Computed values

low-density a-InGaZnO4 model with ρ = 4.75 g·cm⁻³, O atom (neighbours Zn at 1.84 Å (which has 4 O), Ga at 1.92 Å (4 O), In at 2.08 Å (5 O); 3.6 Å from the defect) at interstitial H (charge -1; as H on metal; nearest metals Ga at 1.7 Å, In at 2.0 Å, In at 2.4 Å, In at 3.2 Å and Ga at 3.4 Å) / DFT (r2SCAN) (remark: not checked against measurements; a learned potential made the glass; usually not the lowest form at this charge; without the cell's charged background, about 0.2 eV higher per unit of positive charge; with the core hole its sign may differ) / O 1s binding energy shift in the initial-state approximation, relative to the O mean in the pristine film: -0.40 eV / O 1s binding energy shift in the initial-state approximation, relative to the same atom without the defect: -0.63 eV